B3LYP-D4/C-PCM with 12 explicit outer waters run on aqueous [HfBr(OH)3(H2O)2], octahedral, singlet (remark: a species may have a lower form) finished: mean bond length from Hf to Br = 2.873 Å, mean bond length from Hf to hydroxide = 2.011 Å, mean bond length from Hf to water = 2.245 Å, number of hydrogen bonds donated to the outer waters = 7, number of hydrogen bonds accepted from the outer waters = 5